First-principles data

| crystal | space group | system | theory | remark | result |
|---|---|---|---|---|---|
| wurtzite AlN | P63mc | neutral N vacancy, 36-atom cell | r2SCAN | - | total spin moment per cell 1 Bohr magnetons; maximum local spin moment 0.044 Bohr magnetons |
| trigonal W3MoSe6Te2 | P3m1, no. 156 | Sb at the Se position (SbSe) (site 1 of 6), 1 of 18 replaced | PBE+D3(BJ) | doubtful | total spin moment per cell 0.012 Bohr magnetons; maximum local spin moment 0.001 Bohr magnetons |
| H2Cd2O2BrCl | P3m1 | Se substituting for Br, 1 in 4 | PBEsol | doubtful | total spin moment per cell 0.375 Bohr magnetons; maximum local spin moment 0.171 Bohr magnetons |
| RhPt | R-3m | Ni substituting for Pt, 25% Ni | r2SCAN | doubtful | total spin moment per cell 2.426 Bohr magnetons |
| HfO2 | Pca21 | Nb substituting for Hf, 25% Nb | r²SCAN+rVV10 | - | total spin moment per cell 1 Bohr magnetons; maximum local spin moment 0.750 Bohr magnetons |
| rhombohedral Ga3Al4P7 | R3m, no. 160 | Sn at the P position (SnP) (site 4 of 7), 3.57% Sn doping | BLYP | doubtful: the moment doesn't fit the electron count, so bands are partly filled on this k-mesh | total spin moment per cell 0.549 Bohr magnetons; maximum local spin moment 0.179 Bohr magnetons |
| rhombohedral Li2ZrTeO6 | R3, no. 146 | Ni at the Li position (NiLi) (site 2 of 2), 1 of 8 replaced | r2SCAN | doubtful: the moment doesn't fit the electron count, so bands are partly filled on this k-mesh | total spin moment per cell 2.108 Bohr magnetons; maximum local spin moment 1.630 Bohr magnetons |
| tetragonal SnF2 | P4_12_12, no. 92 | In at the Sn position (InSn), 1 of 8 replaced | PBEsol | - | total spin moment per cell 1 Bohr magnetons; maximum local spin moment 0.529 Bohr magnetons |
| monoclinic BiSbN2F2 | C2/c, no. 15 | neutral vacant Sb site (VSb), 24 atoms per supercell | LDA | doubtful | total spin moment per cell 0.000 Bohr magnetons; maximum local spin moment 0.000 Bohr magnetons |
| monoclinic BiSb3Se3Te3 | Cm, no. 8 | Br at the Se position (BrSe) (next to 6 Sb), 1 of 9 replaced | PBE+D3(BJ) | doubtful | total spin moment per cell 0.030 Bohr magnetons; maximum local spin moment 0.002 Bohr magnetons |
| normal spinel Mg2TiO4 | Fd-3m, no. 227 | Cl at the O position (ClO), 12.5% Cl doping | PBEsol | - | total spin moment per cell 1 Bohr magnetons; maximum local spin moment 0.335 Bohr magnetons |
| monoclinic ordered ZnSe0.5Te0.5 | Pm, no. 6 | neutral vacant Zn site (VZn) (site 1 of 6), 24 atoms per supercell | PBEsol | doubtful: the moment doesn't fit the electron count, so bands are partly filled on this k-mesh | total spin moment per cell 0.695 Bohr magnetons; maximum local spin moment 0.082 Bohr magnetons |
| Hf3ZrO8 | Pmm2 | neutral Hf vacancy (site 1 of 2), 24-atom cell | PBE | - | total spin moment per cell 4 Bohr magnetons; maximum local spin moment 0.626 Bohr magnetons |
| tetragonal Ba3In2O5F2 | I4/mmm, no. 139 | Pb at the In position (PbIn), 1 of 4 replaced | B3LYP | doubtful | total spin moment per cell 0.500 Bohr magnetons; maximum local spin moment 0.075 Bohr magnetons |
| sinoite (Si2N2O) | - | neutral vacant N site (VN), 30 atoms per supercell | PBE | - | total spin moment per cell 1 Bohr magnetons; maximum local spin moment 0.171 Bohr magnetons |
| monoclinic K2TaNbO6 | Pm, no. 6 | P at the O position (PO) (site 5 of 6), 16.7% P doping | rSCAN | doubtful: the moment doesn't fit the electron count, so bands are partly filled on this k-mesh | total spin moment per cell 0.667 Bohr magnetons; maximum local spin moment 0.296 Bohr magnetons |